{"formula": "glassy SiO_x at x = 1.75 (Si40O70 structural model)", "case": "one triplet O2 molecule, at one cell's lowest site, centred 3.11 Å from the nearest atom of the undisturbed glass, closest contact O to O 3.08 Å, at rest", "xc": "r2SCAN+rVV10", "remark": "the glass is a bond-switching model; the search can miss sites where the gas takes an electron or reacts", "harmonic wavenumber ν̃ of the highest-frequency guest mode in a rigid glass matrix [cm-1]": 1630, "guest harm. vib. freq. (2nd highest, glass fixed) [cm-1]": 100, "3rd highest harmonic frequency from the guest-only partial Hessian [cm-1]": 80, "4th largest harmonic wavenumber of the guest species with the host immobilized [cm-1]": 60, "5th largest harmonic wavenumber of the guest species with the host immobilized [cm-1]": 50, "6th largest harmonic wavenumber of the guest species with the host immobilized [cm-1]": 40}
{"formula": "Ta3N5", "sg": "Cmcm", "case": "Cd on Ta's site, on the 8f site with 6 N neighbours at a mean 2.09 Å", "xc": "r2SCAN with HSE06 band edges", "remark": "such peaks were too low in GaN", "luminescence band maximum for radiative capture of a hole by the defect with charge +2 [eV]": 0.69}
{"formula": "β-Si3N4", "case": "substitutional Mg on the Si site paired with substitutional C on the N site, charge 0, spin 1/2, on the N site with 3 Si at a mean 1.73 Å, about C1 symmetry, nucleus: Si with 3 N at 1.71 to 1.73 Å and 1 C at 1.91 Å, 1.91 Å from the atom with the most spin, the lower in isotropic coupling's size of 2 such", "xc": "r2SCAN on HSE06 geometries", "remark": "the isotropic part lacks core polarization", "isotropic part of the ²⁹Si hyperfine tensor [MHz]": 17.4, "anisotropic HF interaction constant b for ²⁹Si (defined by A∥ = a + 2b) [MHz]": -1.89}
{"formula": "amorphous Ga-Zn mixed oxide with a molar Ga-to-Zn ratio of 5:1", "case": "Ga atom (bonded to 5 O; to 4 O without the defect; 2.79 Å from the defect) at an O vacancy (charge +2; the missing O was bonded to 3 Ga; nearest metals Ga at 1.5 Å, Ga at 2.0 Å, Ga at 2.8 Å, Ga at 3.0 Å and Ga at 3.4 Å)", "xc": "LAK on r2SCAN geometries", "remark": "such values missed their lab check; a learned potential made the glass", "⁷¹Ga quadrupolar coupling constant C_Q [MHz]": -14.4}
{"formula": "BN cluster model B(NH2)2–NHB(NH2)2 undergoing B–N bond cleavage by HF2⁻ (aq)", "case": "3 further explicit waters, etchant at 1 mol/L, associative path", "xc": "PBE0-D3(BJ)/SMD//B3LYP-D4", "remark": "this method missed its lab check", "Gibbs energy of activation at 25 °C taken as the largest increase from the reactants or any preceding minimum [kJ mol⁻¹]": 64.3, "base-10 logarithm of the per-bond Eyring rate in s⁻¹ at 25 °C and an etchant concentration of 1 mol L⁻¹": 1.5}
{"formula": "titanium silicide (TiSi2)", "sg": "Cmcm", "case": "free-standing wire, 0.78 nm across and running along [100],, 12 atoms per repeat, as Ti4Si8, 300 K, current along the wire", "xc": "PBEsol on rescaled r2SCAN geometries", "remark": "not checked against measurements", "conductance in the ballistic limit [G₀]": 2.91, "ballistic conductance per unit area [×10¹⁵ S/m²]": 0.473, "(G_bal/A)/(G_bal/A)_bulk": 1.25, "bulk-normalized conductivity (CRTA, same τ as bulk)": 0.721, "majority-spin fraction of the ballistic conductance [%]": 40}
{"formula": "an O vacancy with added OH near the interface of nitrided SiO2 on the polar faces of 4H-SiC", "case": "0.9 Å into the amorphous SiO2 from interface 1, the Si face, (0001), of 4H-SiC against nitrided SiO2", "xc": "HISS", "remark": "one site in one model; a lower structure may be missing; not checked against measurements", "E_bind (>0 = bound) relative to free OH•, charge +1 before and after [eV]": 6.58, "E_bind (>0 = bound) relative to free OH•, charge 0 before and after [eV]": 3.21, "binding energy (positive if bound) relative to a free OH radical (Fermi level at the VBM of 4H-SiC) [eV]": 5.78, "binding energy (positive if bound) relative to a free OH radical (Fermi level at mid-gap of 4H-SiC) [eV]": 5.09, "binding energy (positive if bound) relative to a free OH radical (Fermi level at the CBM of 4H-SiC) [eV]": 3.55}
{"formula": "Ir(111) surface with a 1/4 ML (2×2) oxygen overlayer in fcc hollow sites", "case": "Si atom (in Br2Si; bonded to 2 Br, and to O and Ir of the surface) of reacted SiBr4 (split into Br2Si (on Ir and O) and 2 × Br (on Ir)), coverage 0.98 per nm²", "xc": "r2SCAN on r2SCAN+rVV10 geometries", "remark": "other products may be lower", "net Bader charge of the silicon atom in the ground state [e]": 2.40, "Bader charge of Si with the core hole (hole charge included) [e]": 1.52, "number of electrons gained by the adsorbate on core-hole formation from Bader analysis, which overestimates the charge transfer": 1.35}
{"formula": "hydroxylated m-HfO2(-111) with 2.3 terminal and 2.3 bridging OH groups per nm²", "case": "band of the bend of OH bonded to Hf (one mode per cell) at the reacting site before the step O-H* + RuCp2 → O-Ru(C5H5)* + CpH, 1.3 nm² cell", "xc": "PBEsol", "remark": "such values missed their lab check in r2SCAN+rVV10", "wave number (harmonic) [cm-1]": 686}
{"formula": "reactant complex of the gas-phase ligand exchange YCp3 + AlH3 → YHCp2 + AlH2Cp", "case": "singlet", "xc": "ωB97X-D3(BJ)", "d(Al–C) for the bond formed by the reaction [Å]": 2.33, "Mayer bond order of the Al–C bond formed in the reaction": 0.38}
{"formula": "amorphous SiO2 with fluorine, reconstructed", "case": "one impact of a neutral 25 eV H atom, incident along the normal, on a line that passes 0.56 Å from F 1.4 Å below the top and 0.92 Å from Si 2.3 Å below the top, slab at 0 K, depths below the host's highest atom, negative above it", "xc": "r2SCAN molecular dynamics", "remark": "one trajectory, not a mean; a learned potential made the glass", "projectile's kinetic energy 6.2 fs into the simulation [eV]": 19.14, "projectile's kinetic energy 7.2 fs into the simulation [eV]": 20.27, "projectile's kinetic energy 19.7 fs into the simulation [eV]": 13.30, "projectile's kinetic energy 26.8 fs into the simulation [eV]": 1.35, "projectile's kinetic energy 33 fs into the simulation [eV]": 13.89, "projectile's kinetic energy 50.6 fs into the simulation [eV]": 13.46}
{"formula": "hafnium zirconium oxide (HfZrO4)", "sg": "Pc", "case": "substitutional La on the Hf site paired with substitutional Al on the Zr site, polar orthorhombic phase, Hf and Zr in alternate (001) planes, charge -2", "xc": "r²SCAN", "net atomic charge from Bader analysis for one O atom 4.2 Å from the center of the defect [e]": -1.35, "net atomic charge from Bader analysis for one Zr atom 4.4 Å from the center of the defect [e]": 2.65, "net atomic charge from Bader analysis for one Hf atom 4.5 Å from the center of the defect [e]": 2.64}